Calculated properties

With r²SCAN, we obtain for Ba3O9Os2Sr (P-3m1) an n-type DOS effective mass of 3.7 mₑ, a conduction band effective density of states Nc at 300 K of 1.8e+20 cm⁻³, a spacing of the two lowest conduction bands in the spin channel of the CBM of 0.21 eV, a hole eff. mass of 2.6 mₑ, a valence-band density-of-states effective mass of 6.3 mₑ and a Nv at 300 K of 4e+20 cm⁻³.
With r²SCAN+rVV10, we obtain for C2H8ClNS (P21/c) an EFG tensor eigenvalue Vzz for N of 2.08 ×10²¹ V/m², an EFG asymmetry parameter η at the N site of 0.29, a modulus of the nitrogen nuclear quadrupole coupling e²Qq/h of 1.03 MHz, a max. NQR freq. (N) of 0.843 MHz, an EFG tensor eigenvalue Vzz for S of -23.2 ×10²¹ V/m² and an EFG asymmetry parameter η at the S site of 0.71.